Formula	Case	Theory	Remark	Result
interstitial F in loosely packed, low-density amorphous InGaZnO4 (5.24 g/cm³)	charge state -1, F⁻ ion bound to Ga (2.11 Å), In (2.17 Å) and In (2.25 Å)	DFT (r2SCAN)	a learned potential made the glass	highest harmonic vibrational frequency of the defect atoms (host fixed) 419 cm⁻¹; q_Bader of that F -0.80 e
α-cristobalite SiO2(101) (Si-H coverage 4.9 nm⁻²)	reaction HfCl4 → HfCl3* + Cl* (opening one of the surface's Si-O bonds), surface cell area 1.63 nm²	ωB97M-V//r2SCAN+rVV10	not checked against measurements	reaction energy from the separated reactants to the adsorbed products 0.57 eV